{"compound": "NbSi2 (niobium disilicide)", "space_group": "P6_222, hexagonal", "system": "Ca_Nb, rich limits from the elemental reference phases or the onset of spontaneous vacancy formation, neglecting secondary compound phases", "method": "r²SCAN", "remark": "not checked against measurements", "solution energy of Ca under Nb-rich conditions, relative to bulk Ca [eV]": 3.31, "solution energy of Ca under Si-rich conditions, relative to bulk Ca [eV]": 1.70}
{"compound": "rock-salt ZnO co-doped with 25 at.% Li and 25 at.% In (cation basis)", "system": "0 GPa, Zn24Li12In12O48 quasirandom supercell, single configuration", "method": "PBEsol", "remark": "the same calculation in r2SCAN+rVV10 missed its lab check", "energy relative to the wurtzite phase [meV per formula unit]": -11.3}
{"compound": "loss of one H atom from adsorbed HCOOH to the Ru(0001) surface, leaving HCOO* and H*, at a CH3 precoverage of 5.9 per nm²", "system": "cell cross-section 1.02 nm^2", "method": "r2SCAN+rVV10//rev-vdW-DF2", "remark": "not checked against measurements", "energy change of the surface reaction, each species adsorbed on its own [eV]": -1.44}
{"compound": "c-diindium trioxide", "system": "Ir_In, charge +1, spin 1/2, on the In site with 6 O at a mean 2.18 Å, about Ci symmetry, nucleus: In with 6 O at 2.13 to 2.24 Å, 3.35 Å from the atom with the most spin, mean of 2 alike", "method": "HSE06", "remark": "the isotropic part lacks core polarization", "A_iso(¹¹⁵In) [MHz]": -15.8, "b(¹¹⁵In) (A∥ = a + 2b) [MHz]": 0.32}
{"compound": "bare, unpassivated (100) TiN", "system": "surface Ti atom (bonded to 5 N, and to Ga of the adsorbate; level with the adsorbate-free surface's top heavy atom) beside the adsorbed product of the step GaMe3 → GaMe2* + Me*, surface coverage 0.86 nm⁻²", "method": "PBEsol ΔSCF on r2SCAN+rVV10 geometries", "remark": "its lab check passed, but had no case like this; the program warned about the relaxation's electronic state; the product may have lower forms", "binding energy offset of the titanium 2p3/2 photoemission peak from the substrate's own peak [eV]": -0.06}
{"compound": "ZB gallium monoarsenide", "system": "S_As–H_i, charge +1, spin 1/2, about C3v symmetry, nucleus: Ga with 1 H at 1.76 Å and 3 As at 2.42 Å, 3.36 Å from the atom with the most spin", "method": "HSE06", "remark": "this charge is never the stable one; the isotropic part lacks core polarization", "gallium-69 hyperfine parameter along the principal axis of weakest coupling [MHz]": 333, "⁶⁹Ga A-tensor eigenvalue of intermediate magnitude [MHz]": 333, "⁶⁹Ga principal hyperfine coupling constant (largest in magnitude) [MHz]": 601}
{"compound": "reaction AlH3(N(CH3)3)* → AlH3* + N(CH3)3* on Al/Co-terminated CoAl(110) precovered with 3.3 CH2CHCH2 per nm²", "system": "cell cross-section 0.91 nm^2", "method": "harmonic transition-state theory on r2SCAN+rVV10//rev-vdW-DF2", "remark": "the same calculation in rev-vdW-DF2 missed its lab check on clean surfaces' barriers; only an estimate, as no saddle converged; the slab's lower magnetic state isn't used; may be too fast, as any rise to the separated fragments isn't counted", "log10 of the forward rate coefficient in s⁻¹ at 200 °C": 8.1, "log10 of the forward rate coefficient in s⁻¹ at 300 °C": 9.1, "log10 of the forward rate coefficient in s⁻¹ at 400 °C": 9.7, "decadic logarithm of the reactive sticking coefficient at 300 °C in the absence of blocking by the layer": 0.0}
{"compound": "reaction IrCp(CO)2* → Ir(CO)2* + (Cp)* on Ir(211) precovered with 1.6 (Cp) per nm²", "system": "cell cross-section 1.82 nm^2", "method": "harmonic transition-state theory on rev-vdW-DF2", "remark": "this method missed its lab check on clean surfaces' barriers; no saddle, and the path may rise further; may be too fast, as any rise to the separated fragments isn't counted", "log10 of the forward rate coefficient in s⁻¹ at 200 °C": 11.3, "log10 of the forward rate coefficient in s⁻¹ at 300 °C": 11.6, "log10 of the forward rate coefficient in s⁻¹ at 400 °C": 11.8, "decadic logarithm of the reactive sticking coefficient at 300 °C in the absence of blocking by the layer": 0.0}
{"compound": "Si vacancy near the interface of nitrided SiO2 on Si0.75Ge0.25(110) strained to Si", "system": "depth in Si0.75Ge0.25 = 2.7 Å relative to interface 1, first-shell neighbours 2×Ge, 2×Si", "method": "TASK", "remark": "one site in one model; the same calculation in HSE06 missed its lab check", "-1/-2 CTL relative to the Si0.75Ge0.25 VBM [eV]": 0.80}
{"compound": "Hhfac (enol tautomer)/clean Cu(100)", "system": "associative (non-dissociative) adsorption at 0.99 nm⁻²", "method": "vdW-DF2", "remark": "the same calculation in r2SCAN+rVV10 missed its lab check", "E_ad (negative values indicate attraction to the surface) [eV]": -0.39}
{"compound": "atomic H adsorbed on Si-terminated Mo3Si(110) precovered with 8.9 C per nm²", "system": "1.35 nm² cell", "method": "RPBE//rev-vdW-DF2", "remark": "the same calculation in rev-vdW-DF2 missed its lab check on clean surfaces; the surface itself rearranges; may include a further rebuilding of the surface", "E_f [reference species: H2(g)] [eV]": -0.48, "coverage-induced change in adsorption energy from the clean surface (positive if weaker) [eV]": -0.55}
{"compound": "surface reaction SiH2I2_ad → SiHI2_ad + H_ad on Si-terminated WSi2(112) (tetragonal phase) in the presence of 5.6 coadsorbed I per nm²", "system": "cell cross-section 1.24 nm^2", "method": "harmonic transition-state theory on RPBE//rev-vdW-DF2", "remark": "the surface itself rearranges; the layer has a lower arrangement that the search missed; the barrier may be too high, as the path starts above the reactants' lowest state; the layer rearranges into a higher form than its reference, and a lower one may exist; may include a further rebuilding of the surface; a lower path, on which other bonds change too, may exist; the reactant is unbound in this method, so this means little", "log10 of the forward rate coefficient in s⁻¹ at 200 °C": -24.1, "log10 of the forward rate coefficient in s⁻¹ at 300 °C": -17.7, "log10 of the forward rate coefficient in s⁻¹ at 400 °C": -13.2}
{"compound": "SiCl4 on the CH2CHCH2-modified NiSi2(111) slab (silicon termination, initial CH2CHCH2 surface density 5.2 per nm²)", "system": "cell cross-section 1.15 nm^2", "method": "optB88-vdW//rev-vdW-DF2", "remark": "the same calculation in rev-vdW-DF2 missed its lab check on clean surfaces; the surface itself rearranges; the layer has a lower arrangement that the search missed; the search may have missed a lower arrangement of the layer", "adsorption energy, with more negative values meaning stronger binding [eV]": -0.55, "coverage-induced change in adsorption energy from the clean surface (positive if weaker) [eV]": -0.03}
{"compound": "two WSSe layers sliding from AbA BcB to AbA CaC stacking, the top one S-W-Se and the bottom one Se-W-S from below", "system": "ε_biaxial = -2%, registry given bottom first, anions in caps", "method": "LDA", "remark": "not checked against measurements", "a (fixed at the monolayer value for the given strain) [Å]": 3.127, "change in the electrostatic potential offset (upper vacuum plateau minus lower) [mV]": 175.2, "2D ferroelectric polarization (half the magnitude of the out-of-plane dipole change per area on switching) [pC/m]": 0.775, "barrier to relative in-plane translation of the layers [meV per unit cell]": 17.87, "lateral sliding barrier divided by the in-plane cell area [meV Å⁻²]": 2.111, "maximum shear stress along the interlayer sliding path [MPa]": 600}
{"compound": "H_i defect in amorphous In-Si-Zn oxide, cation ratio In:Si:Zn = 3:1:2", "system": "charge state q = -1, hydroxyl with r(O–In) = 2.17, 2.19, 2.28 Å and r(H···O) = 1.5 Å to the next O", "method": "r²SCAN", "remark": "a learned potential made the glass; this method's wavenumbers just missed their lab check", "harmonic O–H stretch wavenumber [cm^-1]": 2662, "r(O–H) [Å]": 1.018, "Bader atomic charge of H [e]": 0.63}
{"compound": "amorphous 1:3:6 indium-gallium-zinc oxide", "system": "O atom (bonded to 1 Ga and 3 Zn; 3.65 Å from the defect) at an O vacancy holding one H (charge +1; as H on metal; the missing O was bonded to 1 Ga and 2 Zn; nearest metals Zn at 1.8 Å, Ga at 1.8 Å, Ga at 2.8 Å, Zn at 2.9 Å and Zn at 3.4 Å)", "method": "r²SCAN", "remark": "not checked against measurements; a learned potential made the glass; without the cell's charged background, about 0.2 eV higher per unit of positive charge; with the core hole its sign may differ", "initial-state O 1s core-level binding energy shift relative to the O average in the defect-free film [eV]": 0.49, "O 1s binding energy shift in the initial-state approximation, relative to the same atom without the defect [eV]": 0.04}
{"compound": "Mo Σ7 (321)[-111] symmetric tilt GB (bcc) containing Ga", "system": "solute on the Mo site 2.9 Å away from the interface plane, boundary area of 0.93 nm² per solute atom", "method": "r²SCAN", "remark": "this method missed its lab check", "ΔE_seg (bulk Mo substitutional reference, negative = exothermic segregation) [eV]": -0.12}
{"compound": "the aqueous conversion of [Hf(C4H6NO4)(OH)3(H2O)2] (distorted octahedral, singlet, ligand bound by 1 carboxyl O, protonated at amine N) to [Hf(C4H6NO4)(OH)3(H2O)] (octahedral, singlet, ligand bound by 2 carboxyl O, protonated at amine N)", "system": "balanced by liquid water; ligand, in any protonation state: L-aspartate", "method": "PBE0-D3(BJ)/SMD//B3LYP-D4 with no outer waters", "remark": "not checked against measurements", "standard ΔG at 25 °C [kJ mol⁻¹]": 8.6}
{"compound": "B1 magnesium monoxide", "system": "Li_Mg–V_Mg, charge -1, spin 1, about C2v symmetry, nucleus: Li with 6 O at 2.08 to 2.24 Å, part of the defect, 2.22 Å from the atom with the most spin", "method": "DD-PBE0 on HSE06 geometries", "a_iso(⁷Li) [MHz]": -1.32, "axial component b of the ⁷Li hyperfine tensor (A∥ = A_iso + 2b) [MHz]": -1.15, "e²qQ/h for ⁷Li [MHz]": 0.04, "∫(ρ↑ − ρ↓) dV over the atom's Voronoi cell [electrons]": -0.006}
{"compound": "otherwise H-covered Si(110)", "system": "band of the Si-H stretch of SiH bonded to three Si (3 modes per cell) beside the reacting site before the step SiHCl3(g) → SiCl3* + H* (at two bonded surface atoms (bare Si and bare Si)), 1.3 nm² cell", "method": "PBEsol", "intensity-weighted mean harmonic frequency [cm^-1]": 2075}
{"compound": "hexagonal lanthanum sesquioxide", "system": "Y_La–Zr_La, spin-1/2 center with charge 0, near-Cs symmetry", "method": "DD-PBE0 on HSE06 geometries", "remark": "this charge is never the stable one", "net spin magnetization summed over all La sites [electrons]": 0.36, "net spin magnetization summed over all O sites [electrons]": 0.47, "net spin magnetization summed over all Y sites [electrons]": 0.00, "net spin magnetization summed over all Zr sites [electrons]": 0.17}
{"compound": "amorphous 3:2:1 indium-gallium-zinc oxide", "system": "O atom (bonded to 1 In and 2 Ga; 2.50 Å from the defect) at an O vacancy holding one H (charge +1; as H on metal; the missing O was bonded to 1 In, 1 Ga and 1 Zn; nearest metals Ga at 1.8 Å, Zn at 1.9 Å, In at 2.3 Å, Ga at 3.2 Å and Ga at 3.5 Å)", "method": "r²SCAN", "remark": "such values missed their lab check; a learned potential made the glass", "NQCC C_Q for ¹⁷O [MHz]": 5.66, "η_Q": 0.48}
{"compound": "NiAl (nickel monoaluminide)", "space_group": "Pm-3m, cubic", "system": "under (112)[11-1] shear, all other stress components relaxed", "method": "PBEsol", "remark": "past the first instability in r2SCAN", "true (Cauchy) shear stress when sheared by 14% [GPa]": 9.60, "true (Cauchy) shear stress when sheared by 17.5% [GPa]": 12.1, "true (Cauchy) shear stress when sheared by 21% [GPa]": 14.2, "true (Cauchy) shear stress when sheared by 24.5% [GPa]": 15.8, "true (Cauchy) shear stress when sheared by 28% [GPa]": 16.5, "true (Cauchy) shear stress when sheared by 31.5% [GPa]": 16.4}
{"compound": "InGaZnO4", "space_group": "P2/m", "system": "Li on Zn's site next to W on In's site, Ga and Zn ordered in rows, charge 0, spin 1, on the In site with 6 O at a mean 2.19 Å, about C1 symmetry, nucleus: Li with 4 O at 1.96 to 2.05 Å, part of the defect, 3.51 Å from the atom with the most spin", "method": "HSE06", "remark": "sensitive to the k-mesh", "⁷Li A-tensor eigenvalue with the smallest absolute value [MHz]": -0.34, "⁷Li A-tensor eigenvalue with the second-largest absolute value [MHz]": -0.37, "A(⁷Li) principal value (largest in magnitude) [MHz]": 1.68}
{"compound": "gas-phase dissociation Y(vinyl)3 → Y(vinyl)2 + C2H3", "method": "ωB97M-V//ωB97X-D3(BJ)", "remark": "not checked against measurements", "D_0 [eV]": 3.59}
{"compound": "reaction of WO2Cl2 with CH3SH to form WO2(CH3S)Cl and HCl in the gas phase", "method": "r2SCAN-D4//ωB97X-D3(BJ)", "remark": "the same calculation in ωB97M-V missed its lab check on transition metals' reaction enthalpies", "enthalpy change of the reaction at 298 K [kJ mol⁻¹]": 20.6}
{"compound": "O_i near the a-SiO2/a-InGaZnO4 interface", "system": "depth 5.7 Å in a-InGaZnO4 from interface 1, coordination: 1 In + 1 O + 1 Zn (q = +2), 2 Ga + 1 In + 1 Zn (q = -2)", "method": "HSE06", "remark": "one site in one model; a metastable level; includes a wider rearrangement of the stack; the defect moves or rebonds away from this site; not converged with the cell's size; its depth differs with its charge; this method missed its lab check; includes rebonding", "ε_vert(-1→-2) − E_VBM(a-InGaZnO4) [eV]": 3.32, "E_relax after vertical transition (-1 → -2) [eV]": 1.88, "ε_vert(-2→-1) − E_VBM(a-InGaZnO4) [eV]": 0.29, "E_relax after vertical transition (-2 → -1) [eV]": 1.16, "1D configuration coordinate offset ΔQ, charge states -1/-2 [amu^½ Å]": 17.0}
{"compound": "SiO2/Si(001) interface (model 3)", "system": "Si dangling bond (backed by three Si, a centre of the Pb family) near the interface, 0.9 Å into the Si from interface 1, total charge +1, reaction: Si-F → bare Si + F in a nearby bond", "method": "HISS", "remark": "one path at one site in one model; more than one step, with one saddle converged; not checked against measurements", "transition-state energy relative to the neutral passivated site and a hole at the Si valence-band maximum [eV]": 3.29}
{"compound": "anatase TiO2(001) surface hydroxylated with 4.7 singly coordinated (terminal) OH per nm²", "system": "reaction O-H* + TiI4 → O-TiI3* + HI (first ligand exchange), periodic surface cell, 1.28 nm²", "method": "transition-state theory on HSE06-D3(BJ)//r2SCAN+rVV10", "remark": "r2SCAN+rVV10 missed its lab check on barriers; a lower path may exist; the products lie above the transition state; the saddle may be that of another motion", "log10 of the rate constant in s⁻¹ from an intermediate at 100 °C": -2.2, "log10 of the rate constant in s⁻¹ from an intermediate at 200 °C": 1.1, "log10 of the rate constant in s⁻¹ from an intermediate at 300 °C": 3.3, "log10 of the rate constant in s⁻¹ from an intermediate at 400 °C": 4.8}
{"compound": "ZnO (P63mc) at a doping level of 2.6×10²¹ cm⁻³ (6.25% substitution of Zn by Mo)", "system": "periodic charge-neutral dopants, lattice of the undoped crystal from r2SCAN, site point group m, no spin-orbit coupling", "method": "HSE06 on r2SCAN geometries", "remark": "not checked against measurements; another form is close in energy, and other methods may prefer it", "calculated mean energy of the second-lowest majority-spin impurity band in the gap above the valence band edge [eV]": 2.40, "calculated lower edge of the second-lowest majority-spin in-gap impurity band relative to the valence band maximum [eV]": 2.03, "calculated E_top of the second-lowest majority-spin gap impurity band, referenced to E_V [eV]": 2.51, "band filling of the second-lowest majority-channel impurity band inside the gap [%]": 100, "Mo weight of the second-lowest majority-spin in-gap impurity band [%]": 65, "neighbor-atom character around Mo of the second-lowest in-gap impurity band in the majority-spin channel [%]": 21}
{"compound": "wurtzite GaN with 8.33% Mg and 8.33% Hf on the cation sublattice", "system": "uniform switching path through layered-hexagonal, (0001) film, ε_biax = +2%, one quasirandom Ga40Mg4Hf4N48 cell", "method": "r2SCAN+rVV10", "mean anion displacement relative to the cations [Å]": 1.157, "effective anion charge averaged over the switching path [e]": -3.06}
{"compound": "cleavage of adsorbed RuCl2(CO)3 to adsorbed RuCl(CO)3 plus adsorbed Cl on Ru/Si-terminated CsCl-type RuSi(110) precovered to 3.1 N(CH3)2 per nm²", "system": "cell cross-section 0.97 nm^2", "method": "harmonic transition-state theory on optB88-vdW//rev-vdW-DF2", "remark": "the same calculation in rev-vdW-DF2 missed its lab check on clean surfaces' barriers; the barrier may be too high, as the path starts above the reactants' lowest state; the surface itself rearranges; may be too fast, as any rise to the separated fragments isn't counted", "decadic logarithm of the reactive sticking coefficient at 300 °C in the absence of blocking by the layer": 0.0}